Calculated properties

At the r²SCAN level, KIF2 in P63/mmc shows a lowest optical phonon frequency at Γ (imaginary shown as negative) of -33.43 cm-1.
According to HSE06, NbTa2Si in #40 ((010) biaxial strain, ε = -1%) has a theoretical energy gap of 0.00 eV.
At the r2SCAN+rVV10 level, In2SrI4 in #12 ((010) biaxial strain, ε = -2.4%) shows a lattice parameter along the a axis of 14.88 Å, a b lattice parameter of 4.838 Å, a c of 10.11 Å, a mass density of 4.815 g cm⁻³, a mean nearest-neighbor separation of 3.204 Å and a shortest I–neighbor distance in the first coordination shell of 3.200 Å.
According to HSE06, YLaRbKTe4 in #10 ((001) biaxial strain, ε = -0.8%) has a distance from La to its farthest first-shell neighbor of 3.218 Å and a (001) out-of-plane strain of 0.615 %.
At the r²SCAN level, In4Ga2As3Sb3 in P3m1 shows a lattice parameter along the a axis of 4.381 Å, a c of 21.59 Å, a mass density of 5.502 g cm⁻³ and a mean nearest-neighbor separation of 2.641 Å.
Experiment gives unstrained AlN (P63mc) a refractive index of 2.1. According to HSE06+BSE, B1 aluminium nitride (under +1.2% shear between [110] and [001]) has a n at 589 nm including e–h interaction of 2.385.
Experimentally, unstrained Ca (fcc, Fm-3m) has a band gap of 0 eV (a metal, no gap). According to HSE06, fcc Ca in Fm-3m (+3% uniaxial strain along [111], other dimensions held) has a theoretical energy gap of 0.00 eV.
According to r2SCAN+D3(BJ), AlScZn3S6 in #160 has a harmonic average of the effective mass of holes over crystal directions of 0.769 mₑ.